First-principles data

We ran r2SCAN on an In atom (bonded to 5 O; 2.62 Å from the defect) at interstitial H (charge -1; as a hydroxyl; nearest metals Ga at 2.5 Å, Zn at 2.5 Å, In at 2.6 Å, In at 2.6 Å and Zn at 3.3 Å) in a-InGaZnO4 model prepared by cooling at 3 K/ps (remark: not checked against measurements; a learned potential made the glass; it may ionize in a larger cell; metals trap two of the electrons, and in HSE06 such forms are almost never as stable as charge +1; without the cell's charged background, about 0.2 eV higher per unit of positive charge; with the core hole its sign may differ) and found that its initial-state In 1s binding-energy shift (relative to its element's mean in the defect-free film) is 0.44 eV and its initial-state In 1s binding-energy shift (relative to the same atom without the defect) is 0.12 eV.